First-principles data

- Er₄(Te₄O₁₀)(SO₄)₄ (P-1): r2SCAN meta-GGA energy spacing of the two uppermost valence bands 0.02 eV
- YIrF6 (R-3): r2SCAN meta-GGA energy spacing of the two uppermost valence bands 0.00 eV
- AcSeS (P21/c): r2SCAN+rVV10 energy spacing of the two uppermost valence bands 0.00 eV
- Rb2SeS (Cmcm): r2SCAN+rVV10 energy spacing of the two uppermost valence bands 0.13 eV